We ran DFT-HSE06 on rhombohedral intermetallic Ta₂V₂W₃ in R-3m and found that its density of states within about 0.2 eV of the Fermi level is 0.790 states/eV per atom.

We ran DFT (LDA) on NaGaSnO4 in I-4 (remark: doubtful: it relaxed to a cell whose proportions differ from the given one's by over 8%) and found that its bulk modulus is 40 GPa.

When Al3BP4 in Pmm2 is calculated with DFT-PBEsol, the computed smallest direct gap is 0.804 eV.

When tetragonal lead titanate is calculated with DFT-r2SCAN, the lattice constant a is 3.842 Å, the density is 7.600 g/cm³, the mean distance to the nearest neighbour is 1.982 Å, the shortest distance from Pb to its first shell of neighbours is 2.477 Å and the longest distance from Pb to its first shell of neighbours is 2.810 Å. Experimentally, PbTiO3 (P4mm) has a = 3.896, c = 4.144 Å (tetragonal perovskite, 298 K) and a density of 7.9 g/cm³ (single crystal).

When tetragonal ordered Ni₂Ge₀.₅Si₀.₅ in P4/mmm is calculated with DFT-PBEsol, the energy of formation is -0.32 eV per atom.

We ran SevenNet-0 (machine-learned potential) on tetragonal ordered Mg₀.₂₅Cd₀.₂₅Zn₀.₅Se in P-42m and found that its volume is 26.0 Å³ per atom.

When tetragonal SrNiGe (strontium nickel germanide) in P4/nmm is calculated with DFT-r2SCAN, the energy of formation is -0.48 eV per atom.

We ran DFT (LDA) on rhombohedral ordered Ga₀.₇₅Al₀.₂₅As₀.₅Sb₀.₅ in R3m (remark: doubtful: it includes the strain energy of another functional's geometry) and found that its energy of formation is -0.19 eV per atom.

When trigonal S2 Se2 Sn3 Te2 in P3m1 is calculated with HSE06+D3(BJ), the energy of formation is -0.34 eV per atom.

When orthorhombic Ge1 Pd1 Si1 Ta1 in Pmn2₁ is calculated with vdW-DF-cx, the density of states within about 0.2 eV of the Fermi level is 0.525 states/eV per atom.

When cubic intermetallic MgAgPdZn in F-43m is calculated with DFT-r2SCAN, the volume is 15.6 Å³ per atom.

When cubic gallium niobate in F-43m is calculated with DFT-HSE06, the computed smallest direct gap is 6.568 eV, the shear modulus (Hill average) is 18.72 GPa, the Young's modulus (Hill average) is 52.78 GPa, the elastic constant C11 is 112.4 GPa, the elastic constant C12 is 89.24 GPa and the elastic constant C44 is 25.81 GPa.